r2SCAN run on InGaZnO₄ (amorphous, quench rate = 270 K/ps), O atom (bonded to 2 In, 1 Ga and 1 Zn; to 2 In and 1 Ga without the defect; 4.00 Å from the defect) at interstitial H (charge +1; as a hydroxyl; nearest metals Zn at 2.6 Å, Zn at 2.6 Å, Zn at 2.7 Å, In at 2.9 Å and Ga at 3.1 Å) (remark: not checked against measurements; a learned potential made the glass; without the cell's charged background, about 0.2 eV higher per unit of positive charge; with the core hole its sign may differ) finished: O 1s BE shift (initial state only) vs. mean O BE of the defect-free film = 0.55 eV, change in the atom's initial-state O 1s binding energy on introducing the defect = 0.45 eV
r2SCAN run on amorphous In-Ga-Zn oxide (In:Ga:Zn = 5:1:6), O atom (bonded to 2 In and 2 Zn; 3.01 Å from the defect) at an O vacancy holding two H (charge 0; as two H on metals; the missing O was bonded to 1 In, 1 Ga and 1 Zn; nearest metals Zn at 1.9 Å, Ga at 1.9 Å, In at 2.3 Å, Zn at 3.4 Å and Zn at 3.5 Å) (remark: not checked against measurements; a learned potential made the glass; with the core hole its sign may differ) finished: O 1s BE shift (initial state only) vs. mean O BE of the defect-free film = 0.13 eV, change in the atom's initial-state O 1s binding energy on introducing the defect = -0.05 eV
r2SCAN run on amorphous Ga2O3, O atom (bonded to 3 Ga; to 2 Ga without the defect; 2.63 Å from the defect) at interstitial H (charge -1; as H on metal; nearest metals Ga at 1.6 Å, Ga at 2.4 Å, Ga at 2.6 Å, Ga at 2.9 Å and Ga at 2.9 Å) (remark: not checked against measurements; a learned potential made the glass; the structure isn't a minimum in HSE06; usually not the lowest form at this charge; without the cell's charged background, about 0.2 eV higher per unit of positive charge; with the core hole its sign may differ) finished: O 1s BE shift (initial state only) vs. mean O BE of the defect-free film = -0.42 eV, change in the atom's initial-state O 1s binding energy on introducing the defect = 0.22 eV
r2SCAN run on amorphous indium gallium zinc oxide with an atomic ratio of In:Ga:Zn = 1:1:4, O atom (neighbours Ga at 1.82 Å (which has 4 O), Zn at 1.98 Å (4 O), Zn at 1.99 Å (4 O); 2.93 Å from the defect) at an O vacancy holding one H (charge -1; as H on metal; the missing O was bonded to 1 In, 1 Ga and 2 Zn; nearest metals Zn at 1.6 Å, In at 1.6 Å, Zn at 2.1 Å, Zn at 2.4 Å and Ga at 2.9 Å) (remark: not checked against measurements; a learned potential made the glass; it may ionize in a larger cell; metals trap two of the electrons, and in HSE06 such forms are almost never as stable as charge +1; without the cell's charged background, about 0.2 eV higher per unit of positive charge; with the core hole its sign may differ) finished: O 1s BE shift (initial state only) vs. mean O BE of the defect-free film = 0.07 eV, change in the atom's initial-state O 1s binding energy on introducing the defect = -0.69 eV
r2SCAN run on In₂O₃ with an amorphous structure, O atom (bonded to 4 In; 3.43 Å from the defect) at an O vacancy holding one H (charge -1; as H on metal; the missing O was bonded to 3 In; nearest metals In at 1.8 Å, In at 1.9 Å, In at 2.2 Å, In at 3.5 Å and In at 3.5 Å) (remark: not checked against measurements; a learned potential made the glass; it may ionize in a larger cell; metals trap two of the electrons, and in HSE06 such forms are almost never as stable as charge +1; without the cell's charged background, about 0.2 eV higher per unit of positive charge; with the core hole its sign may differ) finished: O 1s BE shift (initial state only) vs. mean O BE of the defect-free film = 0.10 eV, change in the atom's initial-state O 1s binding energy on introducing the defect = -0.13 eV
r2SCAN run on non-crystalline In-Zn oxide of metal composition In:Zn = 1:2, O atom (neighbours Zn at 2.00 Å (which has 4 O), In at 2.05 Å (5 O), In at 2.10 Å (5 O); 2.54 Å from the defect) at an O vacancy holding one H (charge +1; as H on metal; the missing O was bonded to 2 In and 2 Zn; nearest metals Zn at 2.0 Å, Zn at 2.1 Å, In at 2.1 Å, In at 2.4 Å and Zn at 3.4 Å) (remark: not checked against measurements; a learned potential made the glass; without the cell's charged background, about 0.2 eV higher per unit of positive charge; with the core hole its sign may differ) finished: O 1s BE shift (initial state only) vs. mean O BE of the defect-free film = 0.00 eV, change in the atom's initial-state O 1s binding energy on introducing the defect = 0.62 eV
r2SCAN run on amorphous In-Ga oxide (In:Ga = 1:1), O atom (bonded to 2 In and 1 Ga; 3.65 Å from the defect) at an O vacancy (charge 0; the missing O was bonded to 2 In and 1 Ga; nearest metals In at 1.8 Å, In at 2.3 Å, Ga at 3.0 Å, Ga at 3.1 Å and Ga at 3.3 Å) (remark: not checked against measurements; a learned potential made the glass; with the core hole its sign may differ) finished: O 1s BE shift (initial state only) vs. mean O BE of the defect-free film = -0.76 eV, change in the atom's initial-state O 1s binding energy on introducing the defect = -0.10 eV
r2SCAN run on amorphous indium gallium zinc oxide with an atomic ratio of In:Ga:Zn = 1:3:2, O atom (bonded to 1 Ga and 3 Zn; 3.02 Å from the defect) at an O vacancy (charge +2; the missing O was bonded to 1 In, 1 Ga and 2 Zn; nearest metals In at 2.4 Å, Zn at 2.5 Å, Zn at 2.8 Å, Ga at 3.0 Å and Ga at 3.3 Å) (remark: not checked against measurements; a learned potential made the glass; without the cell's charged background, about 0.2 eV higher per unit of positive charge; with the core hole its sign may differ) finished: O 1s BE shift (initial state only) vs. mean O BE of the defect-free film = -0.38 eV, change in the atom's initial-state O 1s binding energy on introducing the defect = 0.35 eV
r2SCAN run on non-crystalline In-Zn oxide of metal composition In:Zn = 1:3, O atom (bonded to 1 In and 3 Zn; 3.72 Å from the defect) at interstitial H (charge +1; as a hydroxyl; nearest metals Zn at 2.5 Å, Zn at 2.5 Å, Zn at 2.6 Å, Zn at 2.6 Å and Zn at 2.6 Å) (remark: not checked against measurements; a learned potential made the glass; includes a lasting rearrangement of the glass; without the cell's charged background, about 0.2 eV higher per unit of positive charge; with the core hole its sign may differ) finished: O 1s BE shift (initial state only) vs. mean O BE of the defect-free film = 0.19 eV, change in the atom's initial-state O 1s binding energy on introducing the defect = 0.09 eV
r2SCAN run on non-crystalline Ga-Zn oxide of metal composition Ga:Zn = 2:1, O atom (bonded to 3 Ga; 2.90 Å from the defect) at interstitial H (charge -1; as H on metal; nearest metals Ga at 1.6 Å, Ga at 1.9 Å, Ga at 2.6 Å, Zn at 2.7 Å and Zn at 3.2 Å) (remark: not checked against measurements; a learned potential made the glass; usually not the lowest form at this charge; without the cell's charged background, about 0.2 eV higher per unit of positive charge; with the core hole its sign may differ) finished: O 1s BE shift (initial state only) vs. mean O BE of the defect-free film = -0.05 eV, change in the atom's initial-state O 1s binding energy on introducing the defect = 0.02 eV
r2SCAN run on amorphous indium gallium zinc oxide with an atomic ratio of In:Ga:Zn = 1:4:1, O atom (bonded to 1 In and 2 Ga; 2.42 Å from the defect) at interstitial H (charge +1; as a hydroxyl; nearest metals In at 2.5 Å, In at 2.7 Å, Ga at 3.0 Å, In at 3.2 Å and In at 3.3 Å) (remark: not checked against measurements; a learned potential made the glass; without the cell's charged background, about 0.2 eV higher per unit of positive charge; with the core hole its sign may differ) finished: O 1s BE shift (initial state only) vs. mean O BE of the defect-free film = 0.03 eV, change in the atom's initial-state O 1s binding energy on introducing the defect = 0.15 eV
r2SCAN run on amorphous indium gallium zinc oxide with an atomic ratio of In:Ga:Zn = 3:2:1, O atom (bonded to 3 In and 1 Ga; 3.86 Å from the defect) at interstitial H (charge -1; as H on metal; nearest metals Ga at 1.8 Å, In at 2.0 Å, Zn at 2.4 Å, In at 2.5 Å and Ga at 2.8 Å) (remark: not checked against measurements; a learned potential made the glass; usually not the lowest form at this charge; includes a lasting rearrangement of the glass; without the cell's charged background, about 0.2 eV higher per unit of positive charge; with the core hole its sign may differ) finished: O 1s BE shift (initial state only) vs. mean O BE of the defect-free film = 0.13 eV, change in the atom's initial-state O 1s binding energy on introducing the defect = 0.06 eV